Calculated properties

Q: What does PET-MAD-S 1.6 (machine-learned potential) give for a neutral niobium vacancy in NbSnS4 (P3m1, No. 156) (24-atom cell, from the pure elements) (remark: doubtful: it includes the strain energy of another functional's geometry)?
A: The E_f is 5.07 eV.

Task: estimate the HSE06@PBE result for spinel Si2GeN4.
Answer: calculated band gap Eg 4.42 eV

Task: estimate the r²SCAN result for TiRe2 (P63/mmc, No. 194).
Answer: E_form -0.26 eV atom⁻¹

Q: What does PBE+D3(BJ) give for WVS4 (P-6m2)?
A: The mean density of states in a window of roughly ±0.4 eV centred on EF is 0.297 states/eV per atom, the spin polarisation in the vicinity of the Fermi level is -19.48 % and the maximum local spin moment is 0.691 μB.

Q: What does GGA-PBE give for Sb substituting for Se (site 1 of 2) in HfSeS (Cm) (16.7% Sb)?
A: The calculated ε(lowest unoccupied) − ε(highest occupied) is 0.000 eV.

Q: What does rVV10 give for palladium incorporated on the copper sublattice in θ-Al2Cu (1 in 8) (remark: doubtful: it includes the strain energy of another functional's geometry)?
A: The ΔE_sub is -1.01 eV.

Task: estimate the MACE-MPA-0 (machine-learned potential) result for ZrNb2CN2 (I4/mmm).
Answer: E_form -0.99 eV atom⁻¹

Task: estimate the r²SCAN result for europium incorporated on the strontium sublattice in SrHfP2 (R-3m, No. 166) (1 in 7).
Answer: ΔE_sub -0.41 eV